DFT results

C2 K1 O6 Sc1 in R-3, #148
functional: r2SCAN meta-GGA
volume: 13 Å³/atom

Ca5 Mn3 O24 Tc8 in R3, #146
functional: r2SCAN meta-GGA
net moment: 0.4 μB/atom